Simulation summary

r2SCAN+rVV10 run on freestanding (110)-oriented monoclinic HfO₂ (P21/c) thin film with a thickness of 8 cation layers, surface loading of 5 H₂O for every 38 Å² of each face (remark: not checked against measurements) finished: mean d(M–OH) for surface OH bonded to 3 cations = 2.23 Å, average Bader charge on surface OH groups coordinated to 3 metal atoms = -0.69 e, mean q_Bader of H₂O at the surface (cation coordination number 0) = 0.00 e, avg. M–H₂O bond length (surface H₂O, bound to 1 cation) = 2.24 Å, mean net Bader charge of H₂O attached to 1 cation at the surface = -0.02 e
r2SCAN+rVV10 run on freestanding (110)-oriented monoclinic Hf₀.₅Zr₀.₅O₂ (P21/c) thin film with a thickness of 8 cation layers, alternating Hf and Zr planes, 3 H₂O adsorbed per 38 Å² cell on each surface (remark: not checked against measurements; sensitive to the arrangement of H) finished: average bond length d of OH with 3 cation neighbors on the higher-vacuum-level side = 2.27 Å, average Bader charge of OH bonded to 3 cations on the surface with the higher vacuum level = -0.69 e, average bond distance d_avg on the higher-vacuum-level face for H₂O coordinated by 1 cation = 2.21 Å, average net Bader charge of H₂O with 1 cation neighbor at the higher-vacuum-level surface = -0.02 e
r2SCAN+rVV10 run on freestanding (110)-oriented ZrO₂ thin film 8 cation layers thick, cut from the ferroelectric orthorhombic Pca2_1 phase, c-axis polarization, 3 HF added to each side of the slab, in-plane cell area 37 Å² (remark: not checked against measurements) finished: mean d(M–OH) for surface OH bonded to 3 cations = 2.29 Å, average Bader charge on surface OH groups coordinated to 3 metal atoms = -0.68 e, avg. M–H₂O bond length (surface H₂O, bound to 1 cation) = 2.25 Å, mean net Bader charge of H₂O attached to 1 cation at the surface = 0.05 e
r2SCAN+rVV10 run on unsupported ultrathin film of alpha-phase Al₂O₃ (corundum, R3̄c) consisting of 8 cation layers parallel to (011̄2), planes indexed using lattice constants 4.8, 4.8, 13.0 Å, after adsorption of 1 H₂O on each face of the 24 Å² cell (remark: not checked against measurements) finished: mean d(M–OH) for surface OH bonded to 3 cations = 1.96 Å, average Bader charge on surface OH groups coordinated to 3 metal atoms = -0.89 e